First-principles data

Calculations on rhombohedral Ni2Cu2Zn3Ge (R-3m, no. 166) with r²SCAN+rVV10 yield a calculated density of 8.89 g/cc, a decomposition energy ΔEd (compound minus competing phases) of 28 meV per atom, an E_coh per atom of 3.56 eV per atom and a N(EF) of 0.35 per eV per atom. With r2SCAN, we obtain for a (110) slab of monoclinic Sr2CoTaO6 (Cm, no. 8) a surface energy per unit area of 0.99 J/m2. Calculations on cubic Co3CuGa4 (Im-3m, no. 229) with HSE06 yield a calculated bandgap of 0.00 eV. Calculations on Ca3GdCuPd11O16 (Cm) with r2SCAN yield an E_f of -1.41 eV per atom.